Simulation summary

r²SCAN gives Ni on Al's site in CuAl2 in I4/mcm (rich limits set by the pure elements or spontaneous vacancies, ignoring other compounds) (remark: not checked against measurements) a heat of solution of bulk nickel at the Cu-rich limit of 0.02 eV and a heat of solution of bulk nickel at the Al-rich limit of 0.26 eV.